PBEsol + Landauer transport run on ruthenium-containing Σ = 7 (321)[-111] symmetrical tilt boundary in body-centred cubic Mo, substituting for Mo, 2.69 solute atoms per nm² (remark: the same calculation in r2SCAN missed its lab check on pure metals' clean boundaries; the solute changed the boundary's structure; may not be converged) finished: added area-specific resistance vs. the undoped boundary = 0.062 fΩ m², specific resistance (resistance × area) = 0.801 fΩ m², mean reflection coefficient for electrons = 49.7 %, areal Landauer conductance = 0.6200 ×10¹⁵ S/m²
PBEsol+SOC + Landauer transport run on Ag-decorated Σ3 (111)[1-10] STGB of BCC W, substituting for W, 2.87 solute atoms per nm² (remark: the same calculation in r2SCAN missed its lab check on pure metals' clean boundaries; the functionals differ widely on the added resistance; may not be converged) finished: added area-specific resistance vs. the undoped boundary = 0.33 fΩ m², specific resistance (resistance × area) = 1.77 fΩ m², mean reflection coefficient for electrons = 58.4 %, areal Landauer conductance = 0.3292 ×10¹⁵ S/m²
LDA + Landauer transport run on Mn at the Σ9 (221)[1-10] symmetric tilt grain boundary in fcc Rh, substituting for Rh, 1.15 solute atoms per nm² (remark: the same calculation in r2SCAN missed its lab check on pure metals' clean boundaries; what a magnetic solute adds depends strongly on the functional; may not be converged) finished: added area-specific resistance vs. the undoped boundary = 0.027 fΩ m², specific resistance (resistance × area) = 0.434 fΩ m², mean reflection coefficient for electrons = 49.4 %, areal Landauer conductance = 1.138 ×10¹⁵ S/m²
LAK + Landauer transport run on fcc Ir Σ3(112)[1-10] symmetric tilt GB with Ru solute, substituting for Ir, 2.76 solute atoms per nm² (remark: the same calculation in r2SCAN missed its lab check on pure metals' clean boundaries; the solute hardly binds there; the solute's site lies off the boundary plane; may not be converged) finished: added area-specific resistance vs. the undoped boundary = 0.025 fΩ m², specific resistance (resistance × area) = 0.628 fΩ m², mean reflection coefficient for electrons = 55.3 %, areal Landauer conductance = 0.8804 ×10¹⁵ S/m²
LAK + Landauer transport run on Ti substituting for Al at the Σ7 (321)[-111] symmetric tilt grain boundary in CsCl-type NiAl, 1.09 solute atoms per nm² (remark: the same calculation in r2SCAN missed its lab check on pure metals' clean boundaries; may not be converged) finished: added area-specific resistance vs. the undoped boundary = 0.155 fΩ m², specific resistance (resistance × area) = 0.945 fΩ m², mean reflection coefficient for electrons = 49.6 %, areal Landauer conductance = 0.5251 ×10¹⁵ S/m²
r²SCAN + Landauer transport run on Mo at the Σ5 (210)[001] symmetric tilt grain boundary in fcc Cu, substituting for Cu, 7.0 solute atoms per nm² (remark: this method missed its lab check on pure metals' clean boundaries; may not be converged) finished: added area-specific resistance vs. the undoped boundary = 0.901 fΩ m², specific resistance (resistance × area) = 1.04 fΩ m², mean reflection coefficient for electrons = 54.7 %, areal Landauer conductance = 0.5248 ×10¹⁵ S/m²